Calculated properties

| crystal | method | me* [m_e] |
|---|---|---|
| half-Heusler TiNiSi | PBEsol | 0.89 |